First-principles data

According to hybrid DFT (HSE06), NbHfN2 [P-6m2, #187] (1/1 superlattice) (remark: doubtful: it includes the strain energy of another functional's geometry) has an E_f of -1.4 eV/atom. According to SevenNet-l3i5 (machine-learned potential), PbTl2GeBr6 [R3, #146] has an E_f of -0.9 eV/atom. At the BLYP level, Pb3PtLa2 [Imm2, #44] (remark: doubtful: it includes the strain energy of another functional's geometry) shows an E_f of -0.5 eV/atom. According to BEEF-vdW, Ca4Cd4Si3Ge [I4mm] (remark: doubtful: it includes the strain energy of another functional's geometry) has an E_f of -0.3 eV/atom. According to BEEF-vdW, ordered Rb0.5K0.5BiF4 [C2/m, #12] has an E_f of -2.7 eV/atom. At the RPA@r2SCAN level, SnCaTe2 [P4/mmm, #123] shows an E_f of -1.1 eV/atom. According to SevenNet-0 (machine-learned potential), ordered Sc0.25In0.5Al0.25N [Cmmm, #65] has an E_f of -0.5 eV/atom. According to DFT (r2SCAN), ordered Cd0.25Zn0.75Te0.25S0.75 [Amm2, #38] has an E_f of -0.7 eV/atom. According to SCAN+rVV10, TiHfN2O [I4mm, #107] has an E_f of -2.4 eV/atom. At the r2SCAN+D3(BJ) level, LuHOSe [P21/m, #11] shows an E_f of -2.1 eV/atom. At the DFT (LDA) level, Pt2VS5Se [P3m1, #156] (remark: doubtful: it includes the strain energy of another functional's geometry) shows an E_f of -0.6 eV/atom. At the DFT (LDA) level, Al2Cu2Pt [P3m1, #156] shows an E_f of -0.4 eV/atom.